formula, symmetry, case, theory, remark, result
trigonal AlGa3P2As2, P3m1, +2.4% axial strain along [1-100] at fixed cross-section, r2SCAN meta-GGA, -, "energy relative to the unstrained cell 5.804 meV/atom; uniaxial stress, positive in tension 3.536 GPa"
cubic Re3Ir, Pm-3m, -, r2SCAN meta-GGA, -, density 21.48 g/cm³; mean distance to the nearest neighbour 2.738 Å; lattice constant a 3.872 Å; mean distance from the Re site to its 12 nearest neighbours 2.738 Å
CdHg2ZnTe4, Cm, -, MACE-MPA-0 (machine-learned potential), -, volume 35.0 Å³/atom
cubic Au3Cr, Pm-3m, -, WC, -, net magnetic moment 1.12 μB/atom
cubic PbPtZr, F-43m, -, PET-OMat-S (machine-learned potential), -, longitudinal speed of sound in a polycrystal 4.034 km/s; transverse speed of sound in a polycrystal 2.174 km/s; elastic Debye temperature 254.5 K
orthorhombic ZnIrY, Cmcm, -, PET-OMAD-S (machine-learned potential), -, lowest optical phonon at the zone centre (negative if imaginary) 84.80 cm⁻¹
Sc4PAsBi2, P2/m, -, DFT-LDA, -, volume 21.6 Å³/atom
InGa4AlSb6, P3m1, "-4.5% uniaxial strain along [11-20], other dimensions held", r2SCAN meta-GGA, without LO-TO splitting, highest zone-center phonon frequency 337 cm-1
cubic FeSi2, Fm-3m, biaxially strained by +2.4% in the (001) plane, DFT-LDA, -, lowest optical phonon at the zone centre (negative if imaginary) 297.1 cm⁻¹
trigonal Zr4Te7Se, P3m1, -, r²SCAN+rVV10, doubtful: it includes the strain energy of another functional's geometry, formation energy -1.12 eV/atom
orthorhombic ZrSe5, Cmcm, uniaxial strain ε = -2.4% along [001], rVV10, doubtful, lowest optical phonon at the zone centre (negative if imaginary) -46.06 cm⁻¹
orthorhombic Au2KCsF8, Imm2, -, PET-MAD-S 1.6 (machine-learned potential), -, volume 17.3 Å³/atom
InAl2As3, Pmn21, -, DFT (PBEsol), without LO-TO splitting, highest zone-center phonon frequency 364 cm-1
trigonal WVNb, P-3m1, under +5.4% shear between [0001] and [1-100], DFT (PBEsol), -, lowest optical phonon at the zone centre (negative if imaginary) 130.1 cm⁻¹
cubic Li6NO5I, F-43m, -, RPA@r²SCAN, -, formation energy -1.50 eV/atom
hexagonal PtZr6Sb2, P-62m, biaxially strained by +2.4% in the (11-20) plane, r2SCAN meta-GGA, -, lattice constant a 7.953 Å; lattice constant c 3.804 Å; density 8.034 g/cm³; mean distance to the nearest neighbour 2.886 Å; shortest distance from Sb to its first shell of neighbours 2.978 Å; longest distance from Sb to its first shell of neighbours 3.091 Å